compound, system, method, remark, d_min of the F atom (bond to Hf) [Å]
F on O's site in a stack of amorphous HfO2 between TiN(111) electrodes with 5.2 more O per nm², "1.9 Å from the electrode's outer plane at interface 1, at a site bonded to 1 Hf + 3 Ti, 8.6×10¹³ per cm²", r2SCAN, one site in one model; the defect moves or rebonds away from this site, 2.13